## cyclopentadienyl tris(dimethylamido)zirconium on clean Ta(110), coverage 0.81 per nm², reacted: split into ZrC11H22N3 (on Ta) and H (on Ta), 2 C-H bonds opened and 1 Zr-C and 1 Zr-H bonds formed
r2SCAN+rVV10 results
remark: this method missed its lab check; other products may be lower
reactive adsorption energy from the gas (negative if exothermic): -5.84 eV

## N/AlN(0001) (top Al atoms 3/4 OH, 1/4 H$_{2}$O), coverage 1.00 per nm², reacted: NH (with H from the surface, on O)
ωB97M-V//r2SCAN+rVV10 results
remark: not checked against measurements; the slab has an unscreened polarization field; the surface is metastable, as it has a lower form; other products may be lower
reactive adsorption energy from the gas (negative if exothermic): -1.71 eV

## SiH2(NEt2)2 adsorbed on chlorinated rutile TiO2(110), with 2.6 terminal Cl and 2.6 bridging Cl per nm², coverage 0.44 per nm², reacted: its Si on 1 O, rearranged, and in the adsorbate 1 Si-H bond opened and 1 N-H bond formed
RPBE-D3//r2SCAN+rVV10 results
remark: not checked against measurements; depends on the slab's thickness; other products may be lower
reactive adsorption energy from the gas (negative if exothermic): -2.77 eV

## Si$_{2}$Cl$_{6}$ adsorption complex on hydroxylated m-HfO$_{2}$(-111) (2.3 terminal OH/nm², 2.3 bridging OH/nm², 2.3 H$_{2}$O/nm²), coverage 0.76 per nm², reacted: split into Si2Cl4 (on O) and 2 × Cl (on Hf), 2 Si-Cl bonds opened
HSE06-D3//r2SCAN+rVV10 results
remark: not checked against measurements; other products may be lower
reactive adsorption energy from the gas (negative if exothermic): -3.01 eV

## SiMe3(NMe2) adsorbed on GaAs(110), with one OH on each top Ga and one H on each top As, coverage 0.74 per nm², reacted: SiC5H16N (with H from the surface, unbound)
r2SCAN+rVV10 results
remark: not checked against measurements; the surface is metastable, as it has a lower form; other products may be lower
reactive adsorption energy from the gas (negative if exothermic): -1.50 eV